First-principles data

reconstructed hydroxylated hexagonal La2O3(0001) with OH groups after adsorption of 3.3 HF/nm², simulation cell with a 1.20 nm² cross-section parallel to the surface by r²SCAN+rVV10 (remark: a rebuilt layer, which a real surface needn't reach; from a provisional projection) => mean H-La ICOHP (added H bonded to 1 La and 1 O) -0.25 eV, mean H-La bond order ICOBI (added H bonded to 1 La and 1 O) 0.02, mean H-O ICOHP (added H bonded to 1 La and 1 O) -9.31 eV, mean H-O bond order ICOBI (added H bonded to 1 La and 1 O) 0.70